Simulation summary

Ba3V2O8 (R-3m), (10-11) surface, ending in half a plane of Ba over Ba and O, from the bulk band edges; HSE06; valence band maximum below the vacuum level 5.58 eV
tetragonal scheelite VBiO<sub>4</sub>, oxygen-site fluorine; HSE06; (+1/0) defect level above the top of the valence band 1.82 eV; (+1/0) defect level below the bottom of the conduction band 1.47 eV